DFT results

## AlGa3P4 [P-43m], Co on the Al site (Co(Al)), an ordered alloy, with the pure elements as reservoirs
HSE06 hybrid DFT results
remark: a hybrid suits this metal reservoir poorly; not checked against measurements
formation energy with the Fermi level at midgap: 0.98 eV
favoured charge state with the Fermi energy at the middle of the band gap: -1 e
defect formation energy at the valence band maximum (q = 0): 1.82 eV
defect formation energy at the valence band maximum (q = -1): 2.12 eV

## β-Si3N4 [P6_3/m], Os on the Si site (Os(Si)), charge +2, spin 1, about Cs symmetry, nucleus: N with 2 Si at 1.80 Å and 1 Os at 1.89 Å, 1.89 Å from the atom with the most spin
r2SCAN on HSE06 geometries results
remark: the ground state is unsure
¹⁴N quadrupole coupling constant e²qQ/h: 1.50 MHz
Voronoi spin population of the atom: 0.251 electrons

## amorphous indium-gallium oxide (1:1 In:Ga), O atom (neighbours Ga at 1.89 Å (which has 5 O), Ga at 1.89 Å (5 O), In at 2.17 Å (6 O)), defect-free, quenched sample 8, 1 eV broadening, energy scale calibrated to ZnO's measured peak
r2SCAN with half a core hole results
remark: not checked against measurements; a learned potential made the glass
O K-edge absorption intensity at the top of peak 1 of 3 (as a cross section): 1.11 Mb
X-ray absorption cross-section σ at the 2nd of 3 O K-edge peaks: 0.70 Mb
O K-edge absorption cross section at the 3rd of 3 peaks: 1.11 Mb

## a-In–Ga–Zn–O with cation ratio In:Ga:Zn = 3:1:1, Zn atom (bonded to 4 O; 2.37 Å from the defect) at interstitial H (charge -1; as a hydroxyl; nearest metals Zn at 2.4 Å, In at 2.6 Å, Ga at 2.6 Å, In at 2.7 Å and In at 2.9 Å)
HSE06 on r2SCAN geometries results
remark: such values missed their lab check; a learned potential made the glass; metals trap two of the electrons, and in HSE06 such forms are almost never as stable as charge +1; includes a lasting rearrangement of the glass
C_Q(⁶⁷Zn): 33.1 MHz

## MoN [Pnma], diffusion of interstitial Ar, at rest Ar takes a site of N and pushes that atom out, in the fastest direction, along [010], under 1 bar of Ar, as if the solution stayed dilute and no compound formed
RPBE + harmonic transition-state theory on rescaled r2SCAN geometries and vibrations results
remark: not checked against measurements; the defect's cell may have distorted, which slightly raises its energy; the small cell strains the interstitial, raising its energy; the barrier along one axis is at rougher settings; one hop wasn't confirmed by a DFT saddle, so a barrier may be higher
log10 P (permeability in atoms/m/s, T = 100 °C): -184.9
log10 P (permeability in atoms/m/s, T = 400 °C): -96.1
log10 P (permeability in atoms/m/s, T = 800 °C): -54.9

## diamond cubic Si [Fd-3m], Rh on Si's site, charge -1, no free-carrier scattering, 1e20 defects/cm³, 300 K, relaxation-time approximation
r2SCAN + T-matrix and Boltzmann transport results
remark: this method missed its lab check on dopants that give free carriers; rough, as its electronic state depends on the k-points; its structure depends on the supercell's size
frequency below which phonons carry 50% of the heat: 3.6 THz
phonon MFP Λ at κ_cum/κL = 50%: 63 nm

## Σ3 (111)[1-10] symmetric tilt grain boundary of CsCl-structured RuAl with substitutional Zn on Ru sites, 1.62 solute atoms per nm²
r2SCAN + Landauer transport results
remark: this method missed its lab check on pure metals' clean boundaries; may not be converged
additional specific resistance due to the solute: 0.45 fΩ m²
areal resistance: 1.95 fΩ m²
average reflection probability R: 73.0 %
ballistic Landauer conductance per unit area: 0.3744 ×10¹⁵ S/m²

## Te-site CH2 substitutional in a freestanding trigonal-prismatic (2H) MoTe2 monolayer
HSE06 hybrid DFT results
remark: may be a broken-symmetry spin state; such sites, shapes and spins missed their lab check
total spin magnetization for charge state -1: 1 μB